{"compound": "BaCu2O2", "space_group": "I41/amd", "system": "-1.5% biaxial strain in the (110) plane", "method": "HSE06", "perpendicular strain ε⊥ along the (110) normal [%]": 2.211}
{"compound": "MoTa6", "space_group": "I4/mmm, tetragonal", "system": "biaxially strained by -1.5% in the (110) plane", "method": "r2SCAN", "perpendicular strain ε⊥ along the (110) normal [%]": 1.674}
{"compound": "MnNiSrGe2", "space_group": "I-4m2, tetragonal", "system": "biaxially strained by -1.5% in the (110) plane", "method": "PBEsol", "perpendicular strain ε⊥ along the (110) normal [%]": 1.406}
{"compound": "Sn3ZnPt4Ce2", "space_group": "P-4m2, tetragonal", "system": "biaxially strained by -1.5% in the (110) plane", "method": "PBEsol", "perpendicular strain ε⊥ along the (110) normal [%]": 2.979}